Calculations on Ag2F6Ge (space group P21/c) with r2SCAN meta-GGA yield an upper limit of the phonon spectrum of 628 cm^-1, a frequency of the highest longitudinal optical (LO) mode at the Γ point of 628 cm^-1, an average phonon frequency ⟨ω⟩ of 259 cm^-1, a Debye temperature θD from the average phonon frequency of 497 K, a largest phonon band gap of 85 cm^-1 and a phonon zero-point energy EZP of 48.2 meV atom⁻¹.

With r2SCAN+rVV10, we obtain for KNdS2 (space group R-3m) an upper limit of the phonon spectrum of 296 cm^-1, a frequency of the highest longitudinal optical (LO) mode at the Γ point of 296 cm^-1, an average phonon frequency ⟨ω⟩ of 165 cm^-1, a Debye temperature θD from the average phonon frequency of 317 K, a largest phonon band gap of 0 cm^-1 and a phonon zero-point energy EZP of 30.8 meV atom⁻¹.

With r2SCAN+U, we obtain for Cr2O7Zn2 (space group C2/c) (remark: may be too low, without LO-TO splitting) an upper limit of the phonon spectrum of 943 cm^-1.

With r2SCAN+U, we obtain for A-site-ordered perovskite Cu3Fe4O12Pr an upper limit of the phonon spectrum of 631 cm^-1, a frequency of the highest longitudinal optical (LO) mode at the Γ point of 598 cm^-1, an average phonon frequency ⟨ω⟩ of 362 cm^-1, a Debye temperature θD from the average phonon frequency of 694 K, a largest phonon band gap of 14 cm^-1 and a phonon zero-point energy EZP of 67.3 meV atom⁻¹.

With r2SCAN meta-GGA, we obtain for cubic HfO7V2 (space group Pa-3) an upper limit of the phonon spectrum of 1056 cm^-1, an average phonon frequency ⟨ω⟩ of 389 cm^-1, a Debye temperature θD from the average phonon frequency of 747 K, a largest phonon band gap of 229 cm^-1, a phonon zero-point energy EZP of 72.4 meV atom⁻¹ and a specific heat capacity at constant volume cV (T = 298 K) of 0.468 J/(g K).

Calculations on MgTe (space group R-3m) with r2SCAN+rVV10 yield an upper limit of the phonon spectrum of 302 cm^-1, a frequency of the highest longitudinal optical (LO) mode at the Γ point of 298 cm^-1, an average phonon frequency ⟨ω⟩ of 159 cm^-1, a Debye temperature θD from the average phonon frequency of 304 K, a largest phonon band gap of 68 cm^-1 and a phonon zero-point energy EZP of 29.5 meV atom⁻¹. In experiments on MgTe (phase not stated), the zone-centre LO phonon is 292 cm⁻¹ (300 K, Raman spectroscopy).

Calculations on AlO4V2 (space group I41/amd) with r2SCAN+U (remark: has imaginary modes; may be too low, without LO-TO splitting) yield an upper limit of the phonon spectrum of 772 cm^-1.

With r2SCAN meta-GGA, we obtain for YNiGe2 (space group Cmcm) an upper limit of the phonon spectrum of 292 cm^-1, an average phonon frequency ⟨ω⟩ of 165 cm^-1, a Debye temperature θD from the average phonon frequency of 316 K, a largest phonon band gap of 10 cm^-1, a phonon zero-point energy EZP of 30.7 meV atom⁻¹ and a specific heat capacity at constant volume cV (T = 298 K) of 0.321 J/(g K).

Calculations on Y-124 (Ba2Cu4O8Y) with r2SCAN meta-GGA (remark: may be too low, without LO-TO splitting) yield an upper limit of the phonon spectrum of 613 cm^-1.

Calculations on AgNd3S7Si (space group P63) with r2SCAN meta-GGA yield an upper limit of the phonon spectrum of 566 cm^-1, a frequency of the highest longitudinal optical (LO) mode at the Γ point of 565 cm^-1, an average phonon frequency ⟨ω⟩ of 210 cm^-1, a Debye temperature θD from the average phonon frequency of 403 K, a largest phonon band gap of 94 cm^-1 and a phonon zero-point energy EZP of 39.1 meV atom⁻¹.

Calculations on ClF3KSb (space group Pbca) with r2SCAN meta-GGA yield an upper limit of the phonon spectrum of 575 cm^-1, a frequency of the highest longitudinal optical (LO) mode at the Γ point of 575 cm^-1, an average phonon frequency ⟨ω⟩ of 202 cm^-1, a Debye temperature θD from the average phonon frequency of 388 K, a largest phonon band gap of 183 cm^-1 and a phonon zero-point energy EZP of 37.7 meV atom⁻¹.

With r2SCAN meta-GGA, we obtain for Ba4Y2Cu5PdO14 (space group Fmmm) (remark: has imaginary modes; may be too low, without LO-TO splitting) an upper limit of the phonon spectrum of 595 cm^-1.

Calculations on Ba4As2Se (space group Fd-3m) with r2SCAN+rVV10 yield an upper limit of the phonon spectrum of 172 cm^-1, a frequency of the highest longitudinal optical (LO) mode at the Γ point of 172 cm^-1, an average phonon frequency ⟨ω⟩ of 93 cm^-1, a Debye temperature θD from the average phonon frequency of 179 K, a largest phonon band gap of 0 cm^-1 and a phonon zero-point energy EZP of 17.4 meV atom⁻¹.

With r2SCAN meta-GGA, we obtain for LuSn2 (space group Cmcm) an upper limit of the phonon spectrum of 167 cm^-1, an average phonon frequency ⟨ω⟩ of 101 cm^-1, a Debye temperature θD from the average phonon frequency of 193 K, a largest phonon band gap of 0 cm^-1, a phonon zero-point energy EZP of 18.7 meV atom⁻¹ and a specific heat capacity at constant volume cV (T = 298 K) of 0.178 J/(g K).

Calculations on BiO3Y3 (space group C2/m) with r2SCAN meta-GGA yield an upper limit of the phonon spectrum of 578 cm^-1, a frequency of the highest longitudinal optical (LO) mode at the Γ point of 576 cm^-1, an average phonon frequency ⟨ω⟩ of 242 cm^-1, a Debye temperature θD from the average phonon frequency of 464 K, a largest phonon band gap of 0 cm^-1 and a phonon zero-point energy EZP of 45.0 meV atom⁻¹.

Calculations on γ-Fe2O6W with r2SCAN+U yield an upper limit of the phonon spectrum of 848 cm^-1, an average phonon frequency ⟨ω⟩ of 377 cm^-1, a Debye temperature θD from the average phonon frequency of 724 K, a largest phonon band gap of 22 cm^-1, a phonon zero-point energy EZP of 70.2 meV atom⁻¹ and a specific heat capacity at constant volume cV (T = 298 K) of 0.429 J/(g K).